Task: estimate the r²SCAN result for hexagonal La(OH)3 [P63/m].
Answer: splitting of the top two valence bands 0.56 eV

Task: estimate the r2SCAN+U result for SnV$_{5}$(PO$_{4}$)$_{6}$ [P1].
Answer: mean Bader effective charge Q$_{B}$ of Sn 2.74 e, mean Bader effective charge Q$_{B}$ of V 1.98 e, mean Bader effective charge Q$_{B}$ of P 3.91 e and mean Bader effective charge Q$_{B}$ of O -1.50 e

Q: What does r²SCAN give for Ba2Mg16Zn [R3m]?
A: The Ba 5p orbital occupancy per atom is 6.0, the barium 5p band centre (filled states only, Fermi level at zero) is -13.74 eV, the Zn 3d orbital occupancy per atom is 10 and the zinc 3d band centre (filled states only, Fermi level at zero) is -7.05 eV.

Task: estimate the r2SCAN+rVV10 result for KLiThTe3 [P21/m].
Answer: average Bader volume per K atom 23.0 Å³, average Bader volume per Li atom 3.9 Å³, average Bader volume per Th atom 24.1 Å³ and average Bader volume per Te atom 52.4 Å³